First-principles data

Formula  Case  Theory  Remark  Result
amorphous Ga2O3  O vacancy (charge +1; the missing O was bonded to 3 Ga; nearest metals Ga at 1.7 Å, Ga at 2.0 Å, Ga at 2.3 Å, Ga at 3.1 Å and Ga at 3.6 Å)  HSE06 hybrid DFT  not checked against measurements; a learned potential made the glass  E_q − ½(E_(q−1) + E_(q+1)) (> 0: charge state q never stable) 0.98 eV
amorphous InGaZnO4  O atom (bonded to 4 Zn; 2.17 Å from the defect) at interstitial H (charge -1; as a hydroxyl; nearest metals Zn at 2.3 Å, In at 2.4 Å, Zn at 2.4 Å, Zn at 2.5 Å and Zn at 2.8 Å)  HSE06 on r2SCAN geometries  such values missed their lab check; a learned potential made the glass; it may ionize in a larger cell; metals trap two of the electrons, and in HSE06 such forms are almost never as stable as charge +1; includes a lasting rearrangement of the glass  ¹⁷O QCC (C_Q) 1.85 MHz
oxygen vacancy (V_O) in amorphous indium gallium oxide with In:Ga = 1:2  realization no. 6 of the 180-atom cell, electron chemical potential at the CBM, atomic reference ½O₂  HSE06 hybrid DFT  a learned potential made the glass; not checked against measurements  lowest defect formation energy over all sites, charge state +2 2.56 eV; lowest defect formation energy over all sites, charge state 0 2.61 eV
amorphous mixed oxide of indium, gallium and zinc in the atomic proportions 3:1:1  12 non-hydroxyl O atoms (those within 4 Å of the defect) at interstitial H (charge +1; as a hydroxyl; nearest metals Ga at 2.5 Å, Zn at 2.6 Å, In at 2.7 Å, In at 2.9 Å and In at 3.1 Å)  r2SCAN meta-GGA  not checked against measurements; a learned potential made the glass; without the cell's charged background, about 0.2 eV higher per unit of positive charge  average defect-induced change in the initial-state O 1s binding energy of the same atoms 0.05 eV
dissociation of H from adsorbed AlH₂(N(CH₃)₃), leaving AlH(N(CH₃)₃)* with H* also adsorbed, at Rh(111)  -  RPBE//rev-vdW-DF2  this method puts whole depositions too far uphill  reaction energy at infinite separation of the adsorbed species -0.08 eV
aluminum- and antimony-doped TiO₂ anatase (2 Al and 2 Sb in place of titanium in 8 formula units)  lowest in energy of the arrangements tried, relaxed to σ_ij = 0, C2/m space group  r2SCAN+rVV10  not checked against measurements  min. lattice const. 3.751 Å; second-longest lattice constant 3.788 Å; longest unit-cell edge 9.584 Å; unit-cell volume per formula unit (V/Z) 34.04 Å³; maximum displacement from an ideal lattice site 0.07 Å
gaseous [AlMe2Cl]2  name: chlorodimethylaluminium dimer  ωB97M-V//ωB97X-D3(BJ)  not checked against measurements  electron affinity (adiabatic, anion rearranged) 0.28 eV
gas-phase ion-pair dissociation e⁻ + AlH₂Br → AlH₂⁺ + Br⁻ + e⁻  -  PBE0-D3(BJ)//ωB97X-D3(BJ)  not checked against measurements  thermochemical reaction threshold ΔE(0 K) 8.29 eV
surface reaction SiBr₄_ads → SiBr₃_ads + Br_ads on single-crystal Mo(321)  -  rev-vdW-DF2  this method missed its lab check; it probably has a faster way to split; no saddle, as the path falls straight to the products; a reactant or product has no intact minimum  apparent activation energy along the proposed path, relative to the reactant in the gas phase -2.51 eV
single Ir adatom at a B-type step on Ir(111) with Ru in every other edge site  -  transition-state theory on RPBE with PBEsol's prefactor  the same calculation in r2SCAN+rVV10 missed its lab check on barriers; the added element's arrangement is assumed  hop frequency per pathway along the bottom of the step at 25 °C 0.011 s⁻¹; hop frequency per pathway along the bottom of the step at 100 °C 7.3 s⁻¹; hop frequency per pathway along the bottom of the step at 250 °C 12000 s⁻¹; hop frequency per pathway along the bottom of the step at 400 °C 690000 s⁻¹
loss of one Br atom from adsorbed SiBr₃CH₃ to the surface, forming SiBr₂CH₃* and Br*, on Si-terminated Mo₃Si(110)  -  RPBE//rev-vdW-DF2  DFT didn't follow the whole path  apparent activation energy relative to the gas-phase reactant 0.74 eV
AlN, layered hexagonal, buckling suppressed by constraint, cation-site dopants Mg (12.5%) and Hf (12.5%)  unstressed, disorder represented by a single Al₃₆Mg₆Hf₆N₄₈ quasirandom cell  HSE06 on r2SCAN+rVV10 geometries  this method missed its lab check  calculated VBM–CBM gap (counting any defect levels) 2.98 eV